GdMnNi2Cu2 (131) surface (Cmmm)
functional: r²SCAN
surface energy: 1.70 J/m2

CuNi5S4 (31-1) surface (C2), treated as non-magnetic
functional: GGA-PBEsol
surface energy: 0.88 J/m2

K4SnO4 (P-1), (011) surface
functional: r²SCAN
surface energy: 0.36 J/m2

Mg3GaN (Pm-3m), (100) surface
functional: GGA-PBEsol
surface energy: 0.86 J/m2

nickel niobate (111) surface (P4_2/mnm)
functional: r²SCAN+U
surface energy: 1.17 J/m2

ZnSb2 (10-1) surface (C2/c)
functional: r²SCAN
surface energy: 0.44 J/m2

SrIn2P2 (10-11) surface (P6_3/mmc)
functional: r²SCAN+rVV10
remark: may be polar
surface energy: 0.95 J/m2

Sc4TiTaMo4C10 (10-14) surface (R-3m)
functional: r²SCAN
surface energy: 2.34 J/m2

SmNiB4 (111) surface (Cmmm), treated as non-magnetic
functional: r²SCAN
surface energy: 1.73 J/m2

CdSbAs (100) surface (I2_12_12_1)
functional: r²SCAN+rVV10
surface energy: 0.62 J/m2

WMo3Te8 (0001) surface (R3m)
functional: r²SCAN+rVV10
surface energy: 0.19 J/m2

Mg7SiN6 (121) surface (Ibam)
functional: r²SCAN
surface energy: 1.64 J/m2

SmHgW2O8 (010) surface (P-1)
functional: r²SCAN+rVV10
remark: may be polar
surface energy: 0.76 J/m2

La3YW4B16 (Pm), (101) surface
functional: r²SCAN
remark: may be polar
surface energy: 2.22 J/m2

Ag2HgGeTe3S (20-1) surface (Cm)
functional: r²SCAN+rVV10
surface energy: 0.41 J/m2

Sr4Ga10Sn13 (211) surface (I-43m)
functional: r²SCAN
surface energy: 0.60 J/m2

InSnO2 (112) surface (I4mm)
functional: r²SCAN
surface energy: 0.13 J/m2

nitrogen trifluoride (201) surface (Fd-3)
functional: r²SCAN+rVV10
remark: perhaps lowered by a distortion
surface energy: 0.02 J/m2

Li5MgHf18N24 (Cm), (100) surface
functional: r²SCAN
surface energy: 1.47 J/m2

ZrNb13N (001) surface (P4/nmm)
functional: r²SCAN
surface energy: 1.79 J/m2

Sc2AsTe (20-21) surface (P6_3/mmc)
functional: GGA-PBEsol
surface energy: 0.98 J/m2

GeSeS (001) surface (Pmmn)
functional: r²SCAN+D4
surface energy: 0.13 J/m2

silver niobate (0001) surface (R-3)
functional: r²SCAN
surface energy: 0.43 J/m2

SnSb2Te4 (100) surface (P2/m)
functional: r²SCAN+rVV10
surface energy: 0.26 J/m2